DFT results

formula, symmetry, functional, result
Mo2CrB2, Immm, r²SCAN, site-resolved magnetic moment (Cr) 0.13 μB
Cs3Ca4F12, Im-3m, r²SCAN, site-resolved magnetic moment (F) 0.08 μB
NaNpO(PO4), No. 15, r2SCAN+U, site-resolved magnetic moment (Np) 2.52 μB
Zr3CoN, No. 63, r²SCAN, site-resolved magnetic moment (Co) 1.13 μB
K3Ac2PuSe6, C2/m, r2SCAN+rVV10, site-resolved magnetic moment (Pu) 4.85 μB
Li3WF7, No. 160, r2SCAN+U, site-resolved magnetic moment (W) 0.95 μB
Na5TiCl8, Cmmm, r2SCAN+U+rVV10, site-resolved magnetic moment (Ti) 0.84 μB
TiNiRhPd, Pmmm, r²SCAN, site-resolved magnetic moment (Ti) -0.15 μB; site-resolved magnetic moment (Ni) 0.57 μB; site-resolved magnetic moment (Rh) 0.24 μB; site-resolved magnetic moment (Pd) 0.12 μB
Na3EuF6, No. 148, r²SCAN, site-resolved magnetic moment (Eu) 5.88 μB
ordered Hf0.25Zr0.75Co2, No. 160, r²SCAN, site-resolved magnetic moment (Hf) -0.30 μB
ScMnCuSi2, No. 119, r²SCAN, site-resolved magnetic moment (Sc) 0.09 μB; site-resolved magnetic moment (Mn) 3.07 μB; site-resolved magnetic moment (Cu) 0.04 μB; site-resolved magnetic moment (Si) -0.05 μB
Cu5Cr2O2(PO4)4, C2/m, r2SCAN+U, site-resolved magnetic moment (Cr) 2.36 μB
TaFe4B2, Cmmm, r²SCAN, site-resolved magnetic moment (Ta) -0.10 μB; site-resolved magnetic moment (B) -0.06 μB
Sc6PdSb2, P-62m, r²SCAN, site-resolved magnetic moment (Pd) 0.12 μB; site-resolved magnetic moment (Sb) -0.03 μB
CrRh2O6, No. 136, r²SCAN, site-resolved magnetic moment (Cr) 1.76 μB; site-resolved magnetic moment (Rh) -0.41 μB
Ag3Cr2O8, No. 64, r²SCAN, site-resolved magnetic moment (Cr) -0.04 μB
Rb3AcNp2Te6, C2/m, r2SCAN+rVV10, site-resolved magnetic moment (Np) 3.87 μB
FeRhPtGa, No. 119, r²SCAN, site-resolved magnetic moment (Fe) 3.37 μB; site-resolved magnetic moment (Rh) 0.52 μB; site-resolved magnetic moment (Pt) 0.25 μB
Ti3V, No. 225, r²SCAN, site-resolved magnetic moment (V) 2.25 μB
KCu2MnCl6, No. 15, r2SCAN+U+rVV10, site-resolved magnetic moment (Cu) -0.34 μB; site-resolved magnetic moment (Mn) 4.27 μB
C2H14F4N2O2V, No. 2, r2SCAN+U+rVV10, site-resolved magnetic moment (V) 0.73 μB
KNpVO6, No. 5, r²SCAN, site-resolved magnetic moment (Np) 0.80 μB
Hf4Co2IrCu, No. 166, r²SCAN, site-resolved magnetic moment (Co) 1.54 μB; site-resolved magnetic moment (Ir) 0.19 μB; site-resolved magnetic moment (Cu) -0.06 μB
MoCrNiRh, No. 47, r²SCAN, site-resolved magnetic moment (Mo) -0.74 μB; site-resolved magnetic moment (Cr) 2.20 μB; site-resolved magnetic moment (Ni) -0.30 μB; site-resolved magnetic moment (Rh) -0.10 μB
Na2UPuBr8, No. 10, r2SCAN+U, site-resolved magnetic moment (U) 2.75 μB; site-resolved magnetic moment (Pu) 4.82 μB
Zr6Co5Cu, No. 71, r²SCAN, site-resolved magnetic moment (Cu) -0.08 μB
C12H24B2F8GdNa5O21, R32, r2SCAN+rVV10, site-resolved magnetic moment (Gd) 6.89 μB
UNp4S10, No. 87, r²SCAN, site-resolved magnetic moment (U) 1.83 μB; site-resolved magnetic moment (Np) 3.00 μB
Am2Zr2O7, No. 227, r²SCAN, site-resolved magnetic moment (Am) 5.42 μB
Sr2ZrVO6, No. 14, r2SCAN+U, site-resolved magnetic moment (V) 0.79 μB
RbScPuCl6, No. 163, r2SCAN+rVV10, site-resolved magnetic moment (Sc) 0.21 μB; site-resolved magnetic moment (Pu) 5.25 μB
YBiRuO6, P-31c, r²SCAN, site-resolved magnetic moment (Bi) -0.03 μB; site-resolved magnetic moment (Ru) 1.27 μB; site-resolved magnetic moment (O) 0.06 μB